1. monoclinic ordered Cd₀.₄Hg₀.₆S₀.₂Te₀.₈(010) [Cm], d_slab = 4.5 Å: PET-MAD-S 1.6 (machine-learned potential) γ_surf 0.2 J/m^2
2. cubic Au₂ScMg(110) [Fm3̄m], d_slab = 7.0 Å: PBEsol workfunction 3.8 eV
3. monoclinic Cu₂Ag₃La₂ [C2/m], Ag-site Pb (11-fold site), 1 out of 12: MS-PBEl (remark: doubtful: it includes the strain energy of another functional's geometry) substitutional energy -0.2 eV
4. trigonal Al₂CuNi₃Hf₂ [P3m1], neutral Al-on-Ni antisite (next to 3 Al, 4 Hf and 4 Ni), 32-atom supercell, referenced to the pure elements: MACE-MPA-0 (machine-learned potential) formation enthalpy 0.6 eV